| crystal | case | method | remark | ⁸⁹Y HFC principal value (smallest in magnitude) [MHz] | ⁸⁹Y hyperfine A-tensor eigenvalue of second-largest magnitude [MHz] | ⁸⁹Y principal hyperfine coupling constant (largest in magnitude) [MHz] |
|---|---|---|---|---|---|---|
| sapphire (aluminum(III) oxide) | (Mg_Al–Y_Al) defect complex, charge +2, spin 3/2, about C1 symmetry, nucleus: Y with 8 O at 2.07 to 3.00 Å, part of the defect, 3.05 Å from the atom with the most spin | HSE06 | the isotropic part lacks core polarization | -5.17 | -6.32 | -9.70 |
| cubic yttrium sesquioxide | Zn_Y, charge +1, spin 1, on the Y site with 6 O at a mean 2.28 Å, about C2 symmetry, nucleus: Y with 6 O at 2.24 to 2.33 Å, 2.26 Å from the atom with the most spin, mean of 2 alike | HSE06 | a lower, rearranged state exists; the isotropic part lacks core polarization | 4.04 | 4.13 | 4.34 |